Calculated properties

When an Al atom (bonded to 2 C and Cl, and to O of the surface) of intact adsorbed AlMe2Cl on Ir(111), with a quarter layer of O in fcc hollows (2×2) (coverage 0.98 per nm²) is calculated with r2SCAN ΔSCF on r2SCAN+rVV10 geometries (remark: its lab check passed, but had no case like this; its calibration, in a metal, may not carry over; at best metastable, as a reacted form is lower), the aluminum 2p3/2 electron binding energy below the Fermi level after calibration against a single experimental peak is 72.58 eV.

We ran PBEsol ΔSCF on r2SCAN+rVV10 geometries on a surface Al atom (bonded to 4 O, and to O of the adsorbate; 1.7 Å below the adsorbate-free surface's top heavy atom) beside intact adsorbed AlMe2(OiPr) on amorphous Al2O3 bearing 7.2 OH groups per square nanometer (surface coverage 0.90 nm⁻²) (remark: its lab check passed, but had no case like this; one small patch, and a learned potential made the glass; the surface is metastable, as it has a lower form; its calibration, in a metal, may not carry over; a bond of the surface opens) and found that its aluminum 2p3/2 ionisation energy referred to the adsorbate-free surface's vacuum level after calibration against a single measured line is 79.49 eV.

When an Al atom (bonded to 3 C, and to O of the surface) of intact adsorbed AlMe3 on amorphous SiO2 surface at a coverage of 4.1 Si-CH3 groups per nm² (surface coverage 0.69 nm⁻²) is calculated with HSE06 ΔSCF on r2SCAN+rVV10 geometries (remark: its lab check passed, but had no case like this; one small patch, and a learned potential made the glass; its calibration, in a metal, may not carry over; at best metastable, as a reacted form is lower), the aluminum 2p3/2 ionisation energy referred to the adsorbate-free surface's vacuum level after calibration against a single measured line is 77.23 eV.

When an Al atom (bonded to 3 N of the surface) of reacted AlMe3 (split into Al (on N) and 3 × CH3 (on Si)) on bare β-Si3N4 (0001) surface (surface coverage 0.67 nm⁻²) is calculated with HSE06 ΔSCF on r2SCAN+rVV10 geometries (remark: its lab check passed, but had no case like this; the surface is metastable, as it has a lower form; its calibration, in a metal, may not carry over; other products may be lower), the aluminum 2p3/2 ionisation energy referred to the adsorbate-free surface's vacuum level after calibration against a single measured line is 80.29 eV.

We ran HSE06 ΔSCF on r2SCAN+rVV10 geometries on an Al atom (in AlCl2; bonded to 2 Cl, and to 2 N and Al of the surface) of reacted AlCl3 (split into AlCl2 (on Al and N) and Cl (on Al)) on clean AlN(10-10) slab (surface coverage 1.08 nm⁻²) (remark: its lab check passed, but had no case like this; its calibration, in a metal, may not carry over; other products may be lower) and found that its aluminum 2p3/2 ionisation energy referred to the adsorbate-free surface's vacuum level after calibration against a single measured line is 79.80 eV.

When an Al atom (in C2H6Al; bonded to 2 C, and to 3 Mo of the surface) of reacted AlMe2Cl (split into C2H6Al (on Mo) and Cl (on Mo)) on bare Mo(110) (coverage 0.89 per nm²) is calculated with RPBE ΔSCF on r2SCAN+rVV10 geometries (remark: its lab check passed, but had no case like this; its calibration, in a metal, may not carry over; other products may be lower), the aluminum 2p3/2 electron binding energy below the Fermi level after calibration against a single experimental peak is 72.25 eV.

We ran r2SCAN ΔSCF on r2SCAN+rVV10 geometries on a surface Al atom (bonded to 6 Ru and 2 Al, and to O of the adsorbate; level with the adsorbate-free surface's top heavy atom) beside reacted SOCl2 (split into OS (on Al and Ru) and 2 × Cl (on Al and Ru)) on clean RuAl(110) slab (surface coverage 1.00 nm⁻²) (remark: its lab check passed, but had no case like this; its calibration, in a metal, may not carry over; other products may be lower) and found that its aluminum 2p3/2 electron binding energy below the Fermi level after calibration against a single experimental peak is 72.28 eV.

We ran PBEsol ΔSCF on r2SCAN+rVV10 geometries on a surface Al atom (bonded to 6 Ni and 2 Al, and to N of the adsorbate; 0.2 Å above the adsorbate-free surface's top heavy atom) beside intact adsorbed HNEtMe on clean NiAl(110) slab (surface coverage 1.08 nm⁻²) (remark: its lab check passed, but had no case like this; its calibration, in a metal, may not carry over) and found that its aluminum 2p3/2 electron binding energy below the Fermi level after calibration against a single experimental peak is 72.75 eV.

When an Al atom (in C6H19AlN3; bonded to 3 N, and to Si of the surface) of reacted Al(NMe2)3 (turned into C6H19AlN3 (with H from the slab, on Si)) on H/Si(100)-(2×1) (1 ML, one H per dimer atom) (surface coverage 0.85 nm⁻²) is calculated with HSE06 ΔSCF on r2SCAN+rVV10 geometries (remark: its lab check passed, but had no case like this; its calibration, in a metal, may not carry over; other products may be lower), the aluminum 2p3/2 ionisation energy referred to the adsorbate-free surface's vacuum level after calibration against a single measured line is 77.46 eV.

We ran PBEsol ΔSCF on r2SCAN+rVV10 geometries on an Al atom (bonded to 3 Cl, and to F of the surface) of intact adsorbed AlCl3 on fluorinated MgO(111), with 13.1 bridging F per nm² (surface coverage 1.09 nm⁻²) (remark: its lab check passed, but had no case like this; its calibration, in a metal, may not carry over) and found that its aluminum 2p3/2 ionisation energy referred to the adsorbate-free surface's vacuum level after calibration against a single measured line is 80.52 eV.

We ran PBEsol ΔSCF on r2SCAN+rVV10 geometries on a surface Al atom (bonded to 9 Al, and to O of the adsorbate; 0.3 Å above the adsorbate-free surface's top heavy atom) beside intact adsorbed EtOH on bare Al(111) surface (surface coverage 0.91 nm⁻²) (remark: its lab check passed, but had no case like this) and found that its aluminum 2p3/2 electron binding energy below the Fermi level after calibration against a single experimental peak is 73.19 eV and its E_B(Al 2p3/2) − E_B(substrate Al 2p3/2) is 0.55 eV.

When an Al atom (bonded to 3 C, and to N of the surface) of intact adsorbed AlMe3 on bare TiN(100) (coverage 0.86 per nm²) is calculated with RPBE ΔSCF on r2SCAN+rVV10 geometries (remark: its lab check passed, but had no case like this; its calibration, in a metal, may not carry over), the aluminum 2p3/2 electron binding energy below the Fermi level after calibration against a single experimental peak is 73.39 eV.

When an Al atom (bonded to 2 C, and to 3 Cu of the surface) of intact adsorbed AlHMe2 on bare Cu(111) surface (surface coverage 1.14 nm⁻²) is calculated with RPBE ΔSCF on r2SCAN+rVV10 geometries (remark: its lab check passed, but had no case like this; its calibration, in a metal, may not carry over), the aluminum 2p3/2 electron binding energy below the Fermi level after calibration against a single experimental peak is 72.29 eV.

When an Al atom (in AlCl3; bonded to 3 Cl, and to 2 Si and 2 Ti of the surface) of reacted AlCl3 (inserted into a surface bond) on bare, unpassivated (001) surface of the C54 polymorph of TiSi2 (surface coverage 0.64 nm⁻²) is calculated with RPBE ΔSCF on r2SCAN+rVV10 geometries (remark: its lab check passed, but had no case like this; the thin slab distorts; the surface is metastable, as it has a lower form; its calibration, in a metal, may not carry over; other products may be lower), the aluminum 2p3/2 electron binding energy below the Fermi level after calibration against a single experimental peak is 74.36 eV.